Simulation summary

MgLi₂SiS₄ in Ama2, no. 40 / vdW-DF3-opt1 (remark: doubtful: it includes the strain energy of another functional's geometry) / formation energy per atom -1.11 eV per atom
Fe₃Pd₃Mn₂ in Pmmm, no. 47, (001) in-plane biaxial strain of -0.8% / r2SCAN (remark: not the ground state) / mean density of states in a window of roughly ±0.2 eV centred on EF 0.558 states/eV per atom / spin polarisation near the Fermi level -55.45 % / largest single-site spin moment (m_max) 3.964 μ_B / E_strain 1.294 meV atom⁻¹ / half-trace of the in-plane stress tensor (compression negative) -1.755 GPa
HfInSn in Cmcm, no. 63 / PET-MAD-S 1.6 (machine-learned potential) (remark: without LO-TO splitting) / top zone-centre optical mode 176 cm^-1
Sn4Se3Te, sheet, on the lattice of Ge4Se3Te / HSE06 (remark: doubtful: the cells may differ in a second way, such as a distortion that only some of them made, so their differences needn't come from the stated change) / IP 3.76 eV
BaRh₃Cu₂ in P6/mmm, no. 191 / LDA / volume 16.4 Å3/atom
InSnO₃ in P3̄1m, no. 162 / HSE06 / volume 17.1 Å3/atom
C₃H₉ClSn in P2₁/m, no. 11 / HSE06+D3 / volume 12.1 Å3/atom
Ti₆Ge₂Ta in P6̄2m, no. 189 / PBEsol / elastic constant C33 138.8 GPa / elastic constant C44 78.33 GPa / Poisson's ratio (Hill) 0.316 / longitudinal wave velocity of the polycrystalline aggregate 5.411 km/s / S-wave velocity of the polycrystalline material 2.807 km/s / Debye temperature derived from elastic moduli 367.3 K
InB₃N₂P₂ in Pmm2, no. 25 / r2SCAN+rVV10 / volume 14.1 Å3/atom
YMoN₃ in Ama2, no. 40 / WC / calculated bandgap 0.92 eV
BaPtO₃ in P6₃/mmc, no. 194 / vdW-DF3-opt2 / volume 15.3 Å3/atom
C10H8Br2F2N2Ni in P-1, at 0.5 GPa / HSEsol / calculated direct band gap 3.562 eV
MnIrNiAl in Pmmm / PET-OMat-S (machine-learned potential) / isotropic shear modulus μ (Hill approximation) 64.84 GPa / Young's modulus (Voigt–Reuss–Hill average) 174.1 GPa / Poisson's ratio (Hill) 0.343 / longitudinal wave velocity of the polycrystalline aggregate 5.071 km/s / S-wave velocity of the polycrystalline material 2.481 km/s / Debye temperature derived from elastic moduli 351.8 K
Ge₂ZrSnO₆ in P4/mmm, no. 123 / PBEsol / calculated direct band gap 1.612 eV
CdY₂GaO in P4/mmm, no. 123 / MACE-MPA-0 (machine-learned potential) / elastic constant C44 27.38 GPa / Poisson's ratio (Hill) 0.294 / longitudinal wave velocity of the polycrystalline aggregate 4.459 km/s / S-wave velocity of the polycrystalline material 2.410 km/s / Debye temperature derived from elastic moduli 293.6 K
Sr₃Zn₂Sn₂ in Immm, no. 71, (001) in-plane biaxial strain of -1.5% / r2SCAN / longest Zn–X distance (X = first-shell neighbor) 2.674 Å / out-of-plane strain ε⊥ for the (001) orientation 1.013 %
CoAg₄Cu₃ in Pm, no. 6 / EAM (force field) / volume 14.7 Å3/atom
CrIr₄ in I4/m, no. 87 / MACE-MPA-0 (machine-learned potential) / lowest zone-centre optic mode frequency (negative when imaginary) 105.2 cm^-1
Hf₂ZrNbS₈ in P3m1, no. 156, at 6 GPa / r2SCAN+D3(BJ) / mean density of states in a window of roughly ±0.4 eV centred on EF 0.220 states/eV per atom
Fe3CoSi4 in R3 / r2SCAN / mean density of states in a window of roughly ±0.2 eV centred on EF 0.408 states/eV per atom / spin polarisation near the Fermi level -68.73 % / largest single-site spin moment (m_max) 1.145 μ_B
Pb₂GeBr₆ in R3̄m, no. 166 / rev-vdW-DF2 (remark: doubtful) / direction-averaged hole mass mh (harmonic mean) 0.982 m0
Co3Al2 in R-3m, -0.8% uniaxial strain along [0001] / EAM (force field) / E_strain 0.305 meV atom⁻¹ / applied uniaxial stress (σ > 0 for tension) -0.880 GPa
CaYPd₄Si₂P₂ in P4mm, no. 99 / HSE06 / mean density of states in a window of roughly ±0.2 eV centred on EF 0.286 states/eV per atom
Ge₆SnSe₈ in R3̄, no. 148 / LAK / direction-averaged hole mass mh (harmonic mean) 1.034 m0
Mg₂Ti₂Ir₂InAl in P4̄m2, no. 115, (001) plane strained biaxially by +1%, remaining dimensions unchanged / MVS / absorption edge at α = 10 μm⁻¹ 1.593 eV / 589 nm reflectivity 58.31 % / RI at 589 nm 5.715 / extinction coefficient at 589 nm 3.121 / RI at 193 nm 1.521 / extinction coefficient at 193 nm 2.139
Cr3PtAu4 in P2/m, +2.4% uniaxial strain along [100] / HSE06 / mean density of states in a window of roughly ±0.4 eV centred on EF 0.308 states/eV per atom / largest single-site spin moment (m_max) 3.939 μ_B
InTe in Fm-3m / N12-SX / mean density of states in a window of roughly ±0.2 eV centred on EF 0.415 states/eV per atom / mean magnitude of the group velocity on the Fermi surface 11.10 10⁵ m/s
Pt8Cu in I4/mmm / PBEsol / mean density of states in a window of roughly ±0.2 eV centred on EF 1.288 states/eV per atom / isotropic shear modulus μ (Hill approximation) 85.66 GPa / Young's modulus (Voigt–Reuss–Hill average) 232.9 GPa / elastic constant C11 401.7 GPa / elastic constant C12 192.3 GPa / elastic constant C13 235.7 GPa
WCo₂Zn in P4/mmm, no. 123, (001) plane strained biaxially by -2.4%, remaining dimensions unchanged / HISS+SOC / mean density of states in a window of roughly ±0.2 eV centred on EF 0.399 states/eV per atom / mean magnitude of the group velocity on the Fermi surface 6.843 10⁵ m/s
Li₂TlAsS₄ in I4̄2m, no. 121, (100) in-plane biaxial strain of +0.5% / PET-OMat-S (machine-learned potential) / volume 23.5 Å3/atom
Ca₄GeTeSe₄ in I4/m, no. 87 / HSE06 (remark: doubtful: it includes the strain energy of another functional's geometry) / formation energy per atom -1.70 eV per atom
CdZnSnSe₄ in I4̄, no. 82 / PBE0 / calculated bandgap 2.46 eV